Computed values

* MgTaV2O6 (P1), double counting: following, bands: r2scan, kelvin: 600, wavelength: 633: r2SCAN+DMFT at 600 K with no U on the anions reflectance at 633 nm by DMFT 16 %, absorption coefficient at 633 nm by DMFT 4.4 per μm, photon energy at which an insulator's absorption reaches 5 per μm by DMFT 2.2 eV, solar absorptance of a 200 nm film by DMFT 46 %